Q: What does r2SCAN+rVV10 give for 2H-niobium disulfide (P6_3/mmc)?
A: The average Bader volume per Nb atom is 12.1 Å³ and the average Bader volume per S atom is 25.9 Å³.

Task: estimate the r2SCAN result for SrPd3Te (I4mm).
Answer: average Bader volume per Sr atom 18.9 Å³, average Bader volume per Pd atom 21.4 Å³ and average Bader volume per Te atom 25.7 Å³